compound	symmetry	system	functional	remark	result
CrTi2HfN4	R3m	at 8 GPa	PBEsol	-	cell volume per atom 9.4 Å^3/atom
rock-salt PuSb	-	+2.25% (001) biaxial strain, out-of-plane dimension fixed	LDA	-	theoretical band gap 0.00 eV
Cu<sub>2</sub>MoO<sub>4</sub>	Fd-3m	-	RPA@r²SCAN	-	formation energy -1.22 eV per atom
Ti5MoRu4	P4/mmm	-	r2SCAN	-	N(E) within ~0.2 eV of E<sub>F</sub> 0.493 states/eV per atom
Si2HCl5	P21/c	-	r²SCAN+D3(BJ)	-	shortest bond length from Cl to its first coordination sphere 2.037 Å; maximum distance from Cl to its first-shell neighbors 2.046 Å
Ni<sub>8</sub>Zn	I4/mmm	-	HISS	doubtful: the cell isn't fully relaxed	theoretical band gap 0.00 eV
Tl2Te	P-3m1	-	LDA	-	elastic tensor component C<sub>44</sub> 25.95 GPa; isotropic Poisson ratio (VRH) 0.296; polycrystalline longitudinal sound velocity 2.252 km s⁻¹; v<sub>t</sub> (polycrystal) 1.212 km s⁻¹; Debye temperature from elastic wave velocities 126.6 K
GaS<sub>4</sub>V<sub>2</sub>	I4<sub>1</sub>/amd	+1% axial strain in the [110] direction	PBEsol	-	lattice constant a 7.038 Å; unit cell dimension c 9.909 Å; volumetric mass density 4.058 g cm⁻³; mean nearest-neighbour (NN) spacing 2.318 Å; shortest bond length from V to its first coordination sphere 2.407 Å; maximum distance from V to its first-shell neighbors 2.414 Å